Computed values

Compound & Case & Theory & Remark & Isotropic part of the ²⁹Si hyperfine tensor [MHz] & Anisotropic part b of the silicon-29 hyperfine interaction (where A∥ = a + 2b) [MHz] \\
\hline
4H-SiC & substitutional F impurity at the C site, 4H polytype, charge +2, spin 1/2, on the quasi-cubic site of C, about Cs symmetry, nucleus: Si with 4 C at 1.88 to 1.89 Å, 3.14 Å from the atom with the most spin & DD-PBE0 on HSE06 geometries & this charge is never the stable one; the isotropic part lacks core polarization & -107 & -1.20 \\
diamond cubic Si & Ta interstitial, charge +2, spin 3/2, about Td symmetry, nucleus: Si with 4 Si at 2.35 to 2.36 Å, 5.96 Å from the atom with the most spin, mean of 12 alike & HSE06 & sensitive to the k-mesh; the isotropic part lacks core polarization & -2.17 & -0.32 \\
β-Si3N4 & substitutional Sb impurity at the N site, charge -1, spin 1/2, on the N site with 3 Si at a mean 1.74 Å, about Cs symmetry, nucleus: Si with 4 N at 1.73 to 1.74 Å, 4.59 Å from the atom with the most spin & PBEsol on HSE06 geometries & this charge is never the stable one; the isotropic part lacks core polarization & -62.1 & -3.32 \\
zinc-blende SiGe & B interstitial, an ordered alloy, charge 0, spin 1/2, about Cs symmetry, nucleus: Si with 1 B at 1.96 Å and 3 Ge at 2.38 to 2.47 Å, 2.92 Å from the atom with the most spin & PBEsol on HSE06 geometries & this charge is never the stable one; the isotropic part lacks core polarization & -58.7 & -0.18 \\